Q: What does r2SCAN give for Ni5Pt2Cu [I4/mmm, tetragonal]?
A: The absolute local spin moment on Ni including SOC is 0.77 μ_B, the absolute local spin moment on Pt including SOC is 0.29 μ_B and the total spin magnetic moment with spin-orbit coupling is 4.09 μB per formula unit.

Task: estimate the r2SCAN result for fcc Pu.
Answer: absolute local spin moment on Pu including SOC 4.55 μ_B

Q: What does r2SCAN+rVV10 give for Tl4CePu3Se8 [R-3m, rhombohedral]?
A: The absolute local spin moment on Ce including SOC is 1.00 μ_B and the absolute local spin moment on Pu including SOC is 4.66 μ_B.

Task: estimate the r2SCAN+U result for Bi4Mn3ScO12 [C2].
Answer: absolute local spin moment on Mn including SOC 3.38 μ_B and total spin magnetic moment with spin-orbit coupling 11.98 μB per formula unit

Task: estimate the r2SCAN+U result for SrNi2TeO6 [R3, rhombohedral].
Answer: absolute local spin moment on Ni including SOC 1.67 μ_B

Q: What does r2SCAN give for Zr5TaZn4 [P4/mmm, tetragonal]?
A: The absolute local spin moment on Ta including SOC is 0.34 μ_B.

Q: What does r2SCAN+U give for TlHgPuBr6 [P-31c]?
A: The absolute local spin moment on Pu including SOC is 4.65 μ_B and the total spin magnetic moment with spin-orbit coupling is 4.86 μB per formula unit.

Q: What does r2SCAN give for YbPtP [P-6m2, hexagonal]?
A: The absolute local spin moment on Yb including SOC is 0.12 μ_B.